a free-standing (011) film of 8 cation layers cut from polar orthorhombic (Pca21) HfO2, polar axis c, at +1.5% biaxial strain, with 1 × (OH⁻ added on the positive face and H⁺ added on the negative face) per 38 Å² cell; r²SCAN+rVV10 (remark: not checked against measurements); polar displacement in the film's middle as a share of the bulk's (along the bulk's direction): 108 %; polar displacement of the cations relative to the anions in the film's middle (in-plane magnitude): 0.212 Å; polar displacement of the cations relative to the anions in the film's middle (toward the positive face): 0.211 Å
isolated slab with 5 metal-atom layers built from bulk ferroelectric Pca21 ZrO2 in the (111) orientation, polar axis c, with 4 × (O replaced by NH) on each face per 46 Å² cell; r²SCAN+rVV10 (remark: not checked against measurements); polar displacement in the film's middle as a share of the bulk's (along the bulk's direction): 73 %; polar displacement of the cations relative to the anions in the film's middle (in-plane magnitude): 0.213 Å; polar displacement of the cations relative to the anions in the film's middle (toward the positive face): 0.065 Å
isolated slab with 8 metal-atom layers built from bulk ferroelectric Pca21 Hf0.5Zr0.5O2 in the (110) orientation, polar axis c, Hf and Zr in alternate planes, with 2 H2O taken up on each face per 37 Å² cell; r²SCAN+rVV10 (remark: not checked against measurements); polar displacement in the film's middle as a share of the bulk's (along the bulk's direction): 93 %; polar displacement of the cations relative to the anions in the film's middle (in-plane magnitude): 0.269 Å; polar displacement of the cations relative to the anions in the film's middle (out-of-plane magnitude): 0.000 Å
a free-standing (10-10) film of 6 cation layers cut from wurtzite (P63mc) GaN, at -2% biaxial strain, bare; r²SCAN+rVV10 (remark: not checked against measurements); polar displacement in the film's middle as a share of the bulk's (along the bulk's direction): 101 %; polar displacement of the cations relative to the anions in the film's middle (in-plane magnitude): 0.616 Å; polar displacement of the cations relative to the anions in the film's middle (out-of-plane magnitude): 0.000 Å